* Si dangling bond back-bonded to two C and one O near the SiO₂/3C-SiC(001) interface, 0.8 Å into the 3C-SiC from interface 1, total charge 0, reaction: Si• + H2O → Si-OH + H: r2SCAN + transition-state theory with a kT/h prefactor (remark: one path at one site in one model; the bonds that change differ from those named; a higher saddle may be missing; more than one step, with one saddle converged; the products have a lower arrangement; not checked against measurements) log10 k_−1 (k_−1 in s⁻¹, reverse step, ZPE-corrected) at 125 °C 5.0, log10 k_−1 (k_−1 in s⁻¹, reverse step, ZPE-corrected) at 400 °C 8.5
* wurtzite AlN [P6₃mc, no. 186], germanium substituting for aluminum next to titanium substituting for aluminum, charge +1, spin 1/2, about Cs symmetry, nucleus: Ti with 4 N at 1.95 to 2.11 Å, part of the defect and with the most spin: DFT-HSE06 (remark: transition-metal guests' couplings missed their lab check; much of the isotropic part may be the PAW potential's error; the orbital term is left out, and may be large) ⁴⁷Ti isotropic hyperfine coupling constant 37.5 MHz
* CZr [Fm3̄m, no. 225], vacancy-mediated migration of silver, C-site species + V_C pair, chemical-potential range cut off by elemental precipitation or spontaneous vacancies, stability against other compounds not imposed: PBEsol on r2SCAN geometries (remark: the same calculation in r2SCAN missed its lab check; diffusion in real samples may be far faster) Q with thermal equilibrium vacancies (Zr-rich limit) 3.11 eV, Q with thermal equilibrium vacancies (C-rich limit) 4.08 eV
* HfO₂:Ti (Pca2₁, Ti on 6.25% of cation sites), biaxially strained (-2%) (111) film, single Hf₃₀Ti₂O₆₄ SQS, coherent polarization reversal through the tetragonal structure: r2SCAN+rVV10 mean anion travel with respect to the cation sublattice 0.597 Å, effective anion charge averaged over the switching path -1.96 e
* step Ru(acac)2(CO)₂* → Ru(acac)(CO)₂* + acac* on an Ru(0001) slab carrying 23.9 preadsorbed B per nm², 1.59 nm² cell, acac: acetylacetonate: r2SCAN+rVV10//rev-vdW-DF2 (remark: the same calculation in rev-vdW-DF2 missed its lab check on clean surfaces' barriers; the surface itself rearranges; the search may have missed a lower arrangement of the layer; only an estimate, as no saddle converged) energy barrier for the surface reaction from the adsorbed initial state 1.98 eV, apparent activation energy relative to the gas-phase reactant -0.11 eV
* bare, unpassivated (1̄11) surface of the monoclinic polymorph of ZrO₂, C atom (bonded to H and 2 C, and to Zr of the surface; one of 3 alike) of intact adsorbed MgCp2, coverage = 0.75/nm2: PBEsol ΔSCF on r2SCAN+rVV10 geometries (remark: not checked against measurements; partly dissociated, with a bond stretched by over 18%) ΔBE(C 1s) vs. C bonded to H, 2 C and Mg in MgCp2(g) -1.02 eV
* amorphous In-Ga-Zn oxide (In:Ga:Zn = 1:2:1), O atom (bonded to 1 In, 2 Ga and 1 Zn at 1.94 to 2.10 Å) (the lower in coupling of 2 such), defect-free, quenched sample 8: DFT-r2SCAN (remark: such values missed their lab check; a learned potential made the glass) oxygen-17 quadrupolar coupling C_Q -2.48 MHz, quadrupolar asymmetry parameter η_Q 0.19
* the gas-phase dissociation TiPh(OMe)3 → TiPh(OMe)2 + OCH3: B2GP-PLYP-D3(BJ)//ωB97X-D3(BJ) (remark: not checked against measurements) bond strength (BDE, 0 K) 4.44 eV